[PBE0-D3(BJ)//ωB97X-D3(BJ)] dissociative electron attachment to gas-phase ZrF4(AsH3) producing ZrF4⁻ and AsH3 (remark: not checked against measurements): thermochemical threshold at 0 K = -0.27 eV
[r2SCAN-D4//ωB97X-D3(BJ)] gas-phase dissociative ionization e⁻ + ZnEt(OEt) → Zn(OEt)⁺ + C2H5 + 2 e⁻ (remark: not checked against measurements): thermochemical threshold at 0 K = 10.95 eV
[CCSD(T)//ωB97X-D3(BJ)] gas-phase dissociative ionization e⁻ + MgH(OiPr) → Mg(OiPr) + H⁺ + 2 e⁻ (remark: not checked against measurements): thermochemical threshold at 0 K = 16.56 eV
[PBE0-D3(BJ)//ωB97X-D3(BJ)] gas-phase ion-pair formation e⁻ + CNMe → NMe⁺ (rearranged) + C⁻ + e⁻, parent molecule: methyl isocyanide (remark: not checked against measurements): thermochemical threshold at 0 K = 14.89 eV
[r2SCAN-D4//ωB97X-D3(BJ)] gas-phase dissociative electron attachment e⁻ + TiCl3(NEt2) → TiCl2(NEt2) + Cl⁻ (remark: not checked against measurements): thermochemical threshold at 0 K = 0.85 eV
[B2GP-PLYP-D3(BJ)//ωB97X-D3(BJ)] the gas-phase dissociative electron attachment e⁻ + NbOF → NbF⁻ + O (remark: not checked against measurements; a ground state's spin is unsure): thermochemical threshold at 0 K = 6.83 eV
[r2SCAN-D4//ωB97X-D3(BJ)] gas-phase electron-impact dissociative ionization CrO2(OH)2 + e⁻ → OH⁺ + CrO2(OH) + 2e⁻ (remark: not checked against measurements; the double hybrid and the other functionals disagree): thermochemical threshold at 0 K = 16.78 eV
[B2GP-PLYP-D3(BJ)//ωB97X-D3(BJ)] gas-phase electron-impact dissociative ionization SnH2(NH2) + e⁻ → NH2⁺ + SnH2 + 2e⁻ (remark: not checked against measurements): thermochemical threshold at 0 K = 13.13 eV
[B2GP-PLYP-D3(BJ)//ωB97X-D3(BJ)] the gas-phase dissociative electron attachment e⁻ + ZnEt(NHtBu) → ZnEt⁻ + NHtBu (remark: not checked against measurements): thermochemical threshold at 0 K = 2.61 eV
[r2SCAN-D4//ωB97X-D3(BJ)] dissociative electron attachment to gas-phase Si(NCO)2 producing Si(NCO)⁻ and NCO (remark: not checked against measurements): thermochemical threshold at 0 K = 3.22 eV
[ωB97M-V//ωB97X-D3(BJ)] electron-impact fragmentation of CBrI2 gas into the cation CI2⁺ and the atomic anion Br⁻ (remark: not checked against measurements): thermochemical threshold at 0 K = 7.41 eV
[CCSD(T)//ωB97X-D3(BJ)] dissociative electron capture by gaseous MoClBr3 to give MoClBr2 + Br⁻ (remark: not checked against measurements; some of this molecule's thresholds have a large triples correction): thermochemical threshold at 0 K = -0.47 eV
[B2GP-PLYP-D3(BJ)//ωB97X-D3(BJ)] the gas-phase dissociative ionization e⁻ + MoOBr → MoO + Br⁺ + 2 e⁻ (remark: not checked against measurements): thermochemical threshold at 0 K = 15.88 eV
[CCSD(T)//ωB97X-D3(BJ)] electron-induced loss of a singly charged hydrogen cation from gas-phase AlH2(OSiH3) leaving neutral AlH(OSiH3) and 2 free electrons (remark: not checked against measurements): thermochemical threshold at 0 K = 17.21 eV
[CCSD(T)//ωB97X-D3(BJ)] electron-induced loss of a singly charged chlorine cation from gas-phase HfCl(NH3) leaving neutral Hf(NH3) and 2 free electrons (remark: not checked against measurements): thermochemical threshold at 0 K = 18.49 eV
[B2GP-PLYP-D3(BJ)//ωB97X-D3(BJ)] dissociative attachment process e + ReCl3 → Cl + ReCl2⁻ in the gas phase (remark: not checked against measurements): thermochemical threshold at 0 K = 1.03 eV
[r2SCAN-D4//ωB97X-D3(BJ)] dissociative electron capture by gaseous AlCl3(OH2) to give AlCl2(OH2) + Cl⁻ (remark: not checked against measurements): thermochemical threshold at 0 K = 1.57 eV
[B2GP-PLYP-D3(BJ)//ωB97X-D3(BJ)] electron-impact fragmentation of CFClBrI gas into the cation CFBrI⁺ and the atomic anion Cl⁻ (remark: not checked against measurements): thermochemical threshold at 0 K = 7.33 eV
[ωB97M-V//ωB97X-D3(BJ)] dissociative attachment process e + IrBr4 → Br + IrBr3⁻ in the gas phase (remark: not checked against measurements; a ground state's spin is unsure): thermochemical threshold at 0 K = -1.89 eV
[B2GP-PLYP-D3(BJ)//ωB97X-D3(BJ)] gas-phase dissociative electron attachment e⁻ + SnH3Me → SnH3⁻ + CH3 (remark: not checked against measurements): thermochemical threshold at 0 K = 1.06 eV
[CCSD(T)//ωB97X-D3(BJ)] gas-phase dissociative ionization e⁻ + TiEtCl → TiCl⁺ + C2H5 + 2 e⁻ (remark: not checked against measurements): thermochemical threshold at 0 K = 9.70 eV
[r2SCAN-D4//ωB97X-D3(BJ)] gas-phase dissociative electron attachment e⁻ + CuCp(PH3) → Cu(PH3) + Cp⁻ (remark: not checked against measurements): thermochemical threshold at 0 K = 1.94 eV
[CCSD(T)//ωB97X-D3(BJ)] electron-impact fragmentation of AlCl3 gas into the cation AlCl2⁺ and the atomic anion Cl⁻ (remark: not checked against measurements): thermochemical threshold at 0 K = 9.27 eV
[ωB97M-V//ωB97X-D3(BJ)] the gas-phase ion-pair formation e⁻ + SiH2FCl → SiH2F⁺ + Cl⁻ + e⁻ (remark: not checked against measurements): thermochemical threshold at 0 K = 9.32 eV